First-principles data

- tetragonal Sr2AuSb in P4/mmm, No. 123: r2SCAN c-axis resistivity scaling figure of merit (ρ0λ) 12.99 10⁻¹⁶ Ω m²
- trigonal LaAl2B2 in P-3m1, No. 164: r2SCAN c-axis resistivity scaling figure of merit (ρ0λ) 13.32 10⁻¹⁶ Ω m²
- tetragonal CuInSn in P42/mmc, No. 131: PBEsol c-axis resistivity scaling figure of merit (ρ0λ) 10.62 10⁻¹⁶ Ω m²
- LaRuRhP2 in I-4m2: r2SCAN c-axis resistivity scaling figure of merit (ρ0λ) 15.41 10⁻¹⁶ Ω m²
- WNi3 in I4/mmm: r²SCAN+rVV10 c-axis resistivity scaling figure of merit (ρ0λ) 25.27 10⁻¹⁶ Ω m²
- tetragonal PdAu2InSb2 in P-4m2, No. 115: PBEsol c-axis resistivity scaling figure of merit (ρ0λ) 19.78 10⁻¹⁶ Ω m²
- tetragonal Sr2Pt2InSi in P4mm, No. 99: PBEsol c-axis resistivity scaling figure of merit (ρ0λ) 25.80 10⁻¹⁶ Ω m²
- RuCuNiAl3 in P3m1: r2SCAN c-axis resistivity scaling figure of merit (ρ0λ) 9.598 10⁻¹⁶ Ω m²